When the (112) surface of HfMnP (space group Pnma) is calculated with r2SCAN, the surface energy is 1.94 J/m2.

When the 413 MAX phase AlTi$_4$N$_3$(10$\bar{1}$1) surface is calculated with r2SCAN, the surface energy is 2.15 J/m2.

When the Sr$_4$Y$_4$Mn$_2$Fe$_3$Zr$_3$O$_{24}$(1 1 $\bar{1}$) surface (space group Cc, #9) is calculated with r2SCAN, the surface energy is 1.29 J/m2.

We ran r2SCAN on the intermetallic La$_5$RuTl$_2$(1 0 0) surface (space group Pbam, #55) and found that its surface energy is 0.69 J/m2.